According to GGA-PBEsol, Cd2SiGeO6 [R3] has an energy of mixing from CdSiO3 and CdGeO3 in the R-3 structure of 4.944 meV/atom.